DFT results

1. B1 Cu1 S2 (P2$_1$): the study of doping limits (r²SCAN, against HSE06's band edges) p-type Fermi level limit above E$_v$ -0.81 eV, E$_{CBM}$ − E$_{pin}$ for n-type doping 1.97 eV
2. monoclinic Gd$_2$MoO$_6$: r²SCAN (remark: the magnetic order is undecided) net magnetization 0.00 Bohr magnetons per atom
3. NbSbO5 (Cc): r²SCAN compression modulus 76 GPa
4. As16 S16 Sc1 Ta24 (Pm): r²SCAN ΔE$_f$ -0.91 eV per atom
5. Ga1 O8 P2 Rb1 Sr1 (C222): HSE06 computed E$_g$^dir 5.95 eV
6. Fe1 Ge1 Ta1 (111) (F-43m): r²SCAN surface energy per unit area 2.16 J/m^2
7. Mg1 N4 Ta2 (Fd-3m): HSEsol computed bandgap 1.20 eV
8. CeMn26Co27 (Pm-3m): r²SCAN cell volume per atom 11.8 A^3/atom